Calculated properties

Within vdW-DF-cx, the Hf_{Y} defect in YAuCu4 intermetallic (space group No. 216) (on 1 of 4 sublattice sites) is found to have a density of states within about 0.4 eV of the Fermi energy of 0.466 states/eV per atom. The V_{Mg}^0 defect in magnesium titanium oxide MgTi2O4 (space group No. 141) (cell size N_atoms = 28) was studied in r2SCAN, where its density of states within about 0.4 eV of the Fermi energy equals 0.491 states/eV per atom. Within PBEsol, a neutral Si vacancy (site 3 of 4) in SnSi4C3Ge2 (space group Cm) (30-atom cell) is found to have a density of states within about 0.4 eV of the Fermi energy of 0.258 states/eV per atom. Within r2SCAN, Ti substituting for Sc in ScNi2 (space group Fd-3m) (1 in 8) is found to have a density of states within about 0.4 eV of the Fermi energy of 0.805 states/eV per atom.